Pr3AsSe2 (space group Immm)
functional: the free ion's multiplets
effective paramagnetic moment μ_eff of the isolated f-electron ion at 300 K: 3.6 μB